Computed values

The 121Sb Mössbauer spectrum of Ca2MgPt4Sb3 (P-4m2) was studied in r2SCAN, where its ⟨δ⟩ relative to InSb equals 2.03 mm/s. Within r2SCAN, recoil-free γ-ray resonance absorption by antimony-121 in orthorhombic MnSb4O6Cl2 (P2_12_12_1, #19) is found to have a ⟨δ⟩ relative to InSb of -4.51 mm/s. The 121Sb Mössbauer spectrum of Sb2TeS2 (R3m) was studied in r2SCAN+rVV10, where its ⟨δ⟩ relative to InSb equals -7.27 mm/s. The 121Sb Mössbauer spectrum of Sr4Sb2O9 (P21/c) was studied in r2SCAN, where its ⟨δ⟩ relative to InSb equals 7.39 mm/s. Within r2SCAN+rVV10, recoil-free γ-ray resonance absorption by antimony-121 in tetragonal Sr8Sb5S (I-4, #82) is found to have a ⟨δ⟩ relative to InSb of 1.21 mm/s. Recoil-free γ-ray resonance absorption by antimony-121 in monoclinic Ti3Ni2Pd2Sb4 (Pm, #6) was studied in r2SCAN, where its ⟨δ⟩ relative to InSb equals 1.79 mm/s. Recoil-free γ-ray resonance absorption by antimony-121 in monoclinic Ba3AcSb3 (Cc, #9) was studied in r2SCAN+rVV10, where its ⟨δ⟩ relative to InSb equals 1.18 mm/s. Within r2SCAN, the 121Sb Mössbauer spectrum of Ca8Sb4H2O (I4/mmm) is found to have a ⟨δ⟩ relative to InSb of 1.73 mm/s. Within r2SCAN, recoil-free γ-ray resonance absorption by antimony-121 in tetragonal AgSb2As (P4mm, #99) is found to have a ⟨δ⟩ relative to InSb of -2.78 mm/s. The 121Sb Mössbauer spectrum of PdPt3Sb2 (C2/m) was studied in r2SCAN, where its ⟨δ⟩ relative to InSb equals 0.94 mm/s. Within r2SCAN, recoil-free γ-ray resonance absorption by antimony-121 in Sr2Sb2O7 weberite is found to have a ⟨δ⟩ relative to InSb of 8.17 mm/s. Within r2SCAN, the 121Sb Mössbauer spectrum of LaUZn2Sb2O2 (P4mm) is found to have a ⟨δ⟩ relative to InSb of 0.88 mm/s.